Computed values

Sn4Hf3Cu4 (I-42m, #121), neutral Hf-site vacancy (V_Hf) (site 2 of 2), cell size N_atoms = 33
functional: DFT (r2SCAN)
mean outward relaxation of the nearest neighbours around the defect: -0.077 angstrom
largest atomic shift in the host crystal: 0.105 angstrom